Simulation summary

Calculations on the Mössbauer signal from 193Ir nuclei in MgIr2O6 (space group P42/mnm) with DFT (r2SCAN) yield a quadrupole splitting (Ir) of -3.30 mm/s, a field gradient Vzz (Ir) of -18.9 ×10²¹ V/m² and a field gradient's asymmetry (Ir) of 0.92.
With r²SCAN+rVV10, we obtain for the Mössbauer signal from 197Au nuclei in AuAlS2 (space group C2/c) a quadrupole splitting (Au) of -4.87 mm/s, a field gradient Vzz (Au) of -45.9 ×10²¹ V/m² and a field gradient's asymmetry (Au) of 0.11.
Calculations on the Mössbauer signal from 193Ir nuclei in Fe3Ir2Pt (space group P4/mmm) with DFT (r2SCAN) yield a quadrupole splitting (Ir) of 1.52 mm/s, a field gradient Vzz (Ir) of 9.83 ×10²¹ V/m² and a field gradient's asymmetry (Ir) of 0.00.
With r²SCAN+rVV10, we obtain for the Mössbauer signal from 193Ir nuclei in Ba6IrP2I3 (space group C2/m) a quadrupole splitting (Ir) of -0.13 mm/s, a field gradient Vzz (Ir) of -0.85 ×10²¹ V/m² and a field gradient's asymmetry (Ir) of 0.06.
With DFT (r2SCAN), we obtain for the Mössbauer signal from 197Au nuclei in CaAuIn4 (space group Cmcm) a quadrupole splitting (Au) of 0.38 mm/s, a field gradient Vzz (Au) of 3.52 ×10²¹ V/m² and a field gradient's asymmetry (Au) of 0.22.
With DFT (r2SCAN), we obtain for the 197Au Mössbauer spectrum of CaY2Au6 (space group P6/mmm) a quadrupole splitting (Au) of 3.70 mm/s, a field gradient Vzz (Au) of 33.5 ×10²¹ V/m² and a field gradient's asymmetry (Au) of 0.50.
Calculations on the Mössbauer signal from 193Ir nuclei in Hf2Ir3Al (space group P63/mmc) with DFT (r2SCAN) yield a quadrupole splitting (Ir) of -3.97 mm/s, a field gradient Vzz (Ir) of -24.6 ×10²¹ V/m² and a field gradient's asymmetry (Ir) of 0.53.
With DFT (r2SCAN), we obtain for the Mössbauer signal from 197Au nuclei in Rh2AuBe3 (space group P4/mmm) a quadrupole splitting (Au) of -2.26 mm/s, a field gradient Vzz (Au) of -21.3 ×10²¹ V/m² and a field gradient's asymmetry (Au) of 0.00.
With r²SCAN+rVV10, we obtain for the Mössbauer signal from 193Ir nuclei in Rb4IrSbCl12 (space group P4/mmm) a quadrupole splitting (Ir) of -0.97 mm/s, a field gradient Vzz (Ir) of -6.29 ×10²¹ V/m² and a field gradient's asymmetry (Ir) of 0.00.
Calculations on the Mössbauer signal from 197Au nuclei in MgPdAu (space group P63/mmc) with DFT (r2SCAN) yield a quadrupole splitting (Au) of 1.38 mm/s, a field gradient Vzz (Au) of 13.0 ×10²¹ V/m² and a field gradient's asymmetry (Au) of 0.00.
Calculations on the Mössbauer signal from 197Au nuclei in BaAu4In4 (space group P42/nmc) with DFT (r2SCAN) yield a quadrupole splitting (Au) of -1.27 mm/s, a field gradient Vzz (Au) of -11.9 ×10²¹ V/m² and a field gradient's asymmetry (Au) of 0.25.